Q: What does DFT-r2SCAN give for Al$_4$Sb$_2$O$_9$ (P321, trigonal)?
A: The formation enthalpy is -2.67 eV/atom.

Q: What does DFT-r2SCAN give for ordered Ga$_{0.5}$Al$_{1.5}$O$_3$ (Pna2$_1$, orthorhombic)?
A: The formation enthalpy is -2.98 eV/atom.

Q: What does DFT-r2SCAN give for Ca5Si2N6 (C2/m)?
A: The formation enthalpy is -1.33 eV/atom.

Q: What does r²SCAN+rVV10 give for Pb$_2$Bi$_2$Se$_5$ (P$\bar{3}$m1, trigonal)?
A: The formation enthalpy is -0.54 eV/atom.

Task: estimate the DFT-HSE06 result for zinc-blende BP (F-43m).
Answer: formation enthalpy -0.49 eV/atom
In the lab, it shows a formation enthalpy of -27.6 kcal/mol (cubic, 298 K).

Task: estimate the rev-vdW-DF2 result for TiBrF$_3$ (Cmc2$_1$, orthorhombic).
Answer: formation enthalpy -2.87 eV/atom

Q: What does DFT-r2SCAN give for Nb$_2$AlB$_2$ (Cmmm, orthorhombic)?
A: The formation enthalpy is -0.59 eV/atom.

Task: estimate the DFT-r2SCAN result for Li$_5$AsO$_5$ (C2/m, monoclinic).
Answer: formation enthalpy -1.96 eV/atom

Q: What does r²SCAN+rVV10 give for LaBiO$_2$Te (C2/m, monoclinic)?
A: The formation enthalpy is -2.18 eV/atom.

Q: What does DFT-r2SCAN give for RbAs2F7 (C2)?
A: The formation enthalpy is -2.46 eV/atom.

Task: estimate the DFT-r2SCAN result for ZnBeSi2O6 (C222).
Answer: formation enthalpy -2.64 eV/atom

Q: What does r²SCAN+rVV10 give for NaBaSeF (P4/nmm)?
A: The formation enthalpy is -2.66 eV/atom.